First-principles data

| Formula | Space group | Method | Result |
|---|---|---|---|
| CeNaPo2 | R-3m | r²SCAN+rVV10 | per-atom electron population of the occupied Ce(5d) states 1.8; occupied Ce 5d band centre relative to the VBM -2.31 eV; per-atom electron population of the occupied Ce(4f) states 1.2; occupied Ce 4f band centre relative to the VBM -0.12 eV; per-atom electron population of the occupied Po(6p) states 4.7; occupied Po 6p band centre relative to the VBM -1.90 eV |
| tetragonal K$_2$Na$_4$Co$_2$O$_5$ | P4$_2$/mnm, #136 | r²SCAN+U | convex hull distance ΔE$_{hull}$ 0.0 meV atom⁻¹; mass density 3.00 g/cm^3 |
| Y5RuCu4 | P4/mmm | r2SCAN | DOS at E$_F$ 0.60 per eV per atom |
| Ti5Al2Sn | I4/mmm | r2SCAN | unscreened intraband plasma energy 2.74 eV; lowest of the three principal unscreened plasma energies 2.21 eV; lowest-energy plasmon 16.86 eV; Q$_{LSP}$ (−ε′/ε″) at 633 nm 0.08; solar absorptance at zero transmittance 42 %; visible light transmission (VLT) through a 10 nm film 25 % |
| Sr3CeFe2O9 | P-3m1 | r²SCAN+U | bulk modulus B$_0$ 136 GPa |
| monoclinic CaCuTeO$_5$ | C2/c, #15 | r²SCAN+U | absolute value of the spin moment μ$_S$ at the Cu site (SOC included) 0.71 μ_B |
| orthorhombic Y$_2$NiIrIn$_4$ | Amm2, #38 | r2SCAN | bulk modulus B$_0$ 97 GPa |
| tetragonal KAuIn$_3$ | I4mm, #107 | r2SCAN | bulk resistivity times mean free path along the axis where the product is largest 20.4 ×10⁻¹⁶ Ω m² |